## amorphous InGaZnO4 (cooled at 270 K/ps), Ga atom (bonded to 5 O; to 4 O without the defect; 3.68 Å from the defect) at interstitial H (charge -1; as H on metal; nearest metals Zn at 1.7 Å, In at 1.8 Å, Zn at 2.9 Å, Ga at 3.2 Å and In at 3.4 Å)
r2SCAN results
remark: such values missed their lab check; a learned potential made the glass; usually not the lowest form at this charge; includes a lasting rearrangement of the glass
gallium-71 quadrupolar coupling C_Q: 16.1 MHz
quadrupolar asymmetry: 0.72